DFT results

compound  space group  case  functional  remark  substitution energy [eV]
Mg5PdZn2  No. 69  Au_Pd center, 1 in every 8 substituted  HSE  -  0.25
BaNi4O8  No. 166  Sn_Ni center (site 1 of 2), 1 in every 8 substituted  r²SCAN  doubtful: it includes the strain energy of another functional's geometry  -2.04
triiron aluminide  No. 225  Hf_Al center, 1 in every 8 substituted  MACE-MPA-0 (machine-learned potential)  -  0.66
AuPd8Sn2  No. 2  Al_Sn center, 1 in every 6 substituted  r²SCAN  -  -0.77
luzonite AsCu3S4  -  Zn_As center, 1 in every 5 substituted  SOGGA  doubtful: it includes the strain energy of another functional's geometry  -0.81
MgSe2Te6Zn7  No. 8  Cu_Zn center (site 6 of 7), 1 in every 14 substituted  r²SCAN  -  1.48
Sc2RuCo  P4/mmm  Mn substituting for Co, 1 in 8  MACE-MPA-0 (machine-learned potential)  -  0.83
FePd3  I4/mmm  Ni substituting for Fe, 1 in 8  GGA-PBEsol  -  0.39
Co4GeMo4Si3  No. 5  Ga_Si center (site 1 of 2), 1 in every 9 substituted  HSE  -  1.02
Ba2O6RuSc  No. 225  Eu_Ba center, 1 in every 6 substituted  HSE  not the ground state  0.15
Cu3Pt3Ti2  No. 155  Zn_Pt center, 1 in every 12 substituted  PET-OMAD-S (machine-learned potential)  -  0.94
Al4Co2PtRu  No. 12  Ni_Co center, 1 in every 8 substituted  MS-PBEl  doubtful: it includes the strain energy of another functional's geometry  -0.02